Simulation summary

With r2SCAN+rVV10, we obtain for the (100) surface plane of rammelsbergite (As2Ni) (No. 58) (film 9.5 angstroms in thickness) an average DOS within approximately ±0.2 eV of the Fermi level of 0.289 states/eV per atom.

With DFT-LDA, we obtain for K4Li3AgSe4 (I-42m) a heat of formation of -1.13 eV atom⁻¹.

Calculations on a nanosheet of InS6Sb3 (No. 36) (2-layer) with rVV10 yield a cleavage energy Ecl of 0.54 J/m2.

With DFT (PBEsol), we obtain for a (11-20) film of LaNiSi2 (about 8 Å thick (on the ordered crystal's own axes), with Nd for the outermost La) an average DOS within approximately ±0.2 eV of the Fermi level of 1.136 states/eV per atom, a spin polarisation of the electronic states near the Fermi level of 57.54 % and a maximum local spin moment of 3.314 μB.

Calculations on Br2Cl4Cs2Sn (No. 139) with PET-MAD-S 1.6 (machine-learned potential) yield a bulk elastic modulus of 12 GPa.

Calculations on a neutral native Se interstitial (Se_i) in Cd5HgS4Se2 (No. 156) (supercell size: 36 atoms, reference: pure elements) with PET-OMat-S (machine-learned potential) yield a defect formation enthalpy ΔHf of 1.35 eV.

Calculations on Ca4In2Ga2P3N (I4mm) with r2SCAN meta-GGA yield a heat of formation of -0.79 eV atom⁻¹.

With r2SCAN+D3(BJ)+SOC, we obtain for the (100) surface plane of Al5Ga2N7 (No. 12) (film 9.1 angstroms in thickness) (remark: doubtful: the cells may differ in a second way, such as a distortion that only some of them made, so their differences needn't come from the stated change) an ionisation energy of 5.08 eV.

Calculations on a Cr substitutional on Ag (Cr_Ag) in 3R-AgInO2 (7.69% Cr doping) with RS-DDH (remark: doubtful: differences from other cells or methods may come from unequal k-meshes, smearings or other settings) yield a maximum local spin moment of 3.369 μB.

With DFT (PBEsol), we obtain for a Bi substitutional on S (Bi_S) (site 3 of 4) in S4VZr (No. 7) (on 1 of 16 sublattice sites) an average DOS within approximately ±0.4 eV of the Fermi level of 0.457 states/eV per atom, a spin polarisation of the electronic states near the Fermi level of 39.97 %, a total magnetic moment per cell of 6.787 μB and a maximum local spin moment of 1.569 μB.

Calculations on a Fe substitutional on Co (Fe_Co) (site 2 of 3) in B4Co5La2 (No. 69) (on 1 of 15 sublattice sites) with DFT (PBEsol) yield an average DOS within approximately ±0.4 eV of the Fermi level of 0.444 states/eV per atom.

With SOGGA, we obtain for a neutral Zr interstitial in HfZr3Se8 (R-3m) (24-atom cell, from the pure elements) (remark: doubtful: it includes the strain energy of another functional's geometry) a defect formation enthalpy ΔHf of -2.14 eV.